Calculated properties

With DFT-r2SCAN, we obtain for the Σ25 (534)[11-2] symmetric tilt grain boundary in bcc Fe (remark: not checked against measurements) a work of separation of the perfect crystal along the grain boundary planes of 5.26 J/m^2.

Calculations on the Σ17 (530)[001] symmetric tilt grain boundary in β-Sn with DFT-r2SCAN (remark: not checked against measurements) yield a work of separation of the perfect crystal along the grain boundary planes of 1.04 J/m^2.

With DFT-r2SCAN, we obtain for the Σ43 (335)[1-10] symmetric tilt grain boundary in bcc Ta (remark: not checked against measurements) a work of separation of the perfect crystal along the grain boundary planes of 5.89 J/m^2.

With DFT-r2SCAN, we obtain for the (130) twin boundary in monoclinic HfO2 (remark: not checked against measurements) a work of separation of the perfect crystal along the grain boundary planes of 4.90 J/m^2.

With DFT-r2SCAN, we obtain for hcp-Zr symmetric tilt GB, GB plane (10-13), tilt axis [1-210] (remark: not checked against measurements) a work of separation of the perfect crystal along the grain boundary planes of 3.74 J/m^2.

Calculations on Σ3 [1-10] asymmetric tilt grain boundary with (11-1)/(-1-15) boundary planes in fcc Au with DFT-r2SCAN (remark: not checked against measurements) yield a work of separation of the perfect crystal along the grain boundary planes of 1.98 J/m^2.